First-principles data

Compound  Symmetry  Case  Method  Quadrupole coupling eQVzz/h of ⁷⁵As [MHz]  Net spin on the atom (in its Voronoi cell) [electrons]
zinc-blende GaAs  F-43m  Ga on As's site next to Te on As's site, charge 0, spin 1/2, about Cs symmetry, nucleus: As with 4 Ga at 2.43 to 2.49 Å, 3.96 Å from the atom with the most spin, mean of 2 alike  r²SCAN on HSE06 geometries  -21.2  0.028